Simulation summary

| Crystal | Symmetry | Functional | Remark | Li2S–Li2O mixing energy (Fm-3m endmembers as reference) [meV per atom] |
|---|---|---|---|---|
| Li8 O1 S3 | Pm-3m | AM05 | doubtful: the cell and its end members may not have kept one structure | 77.91 |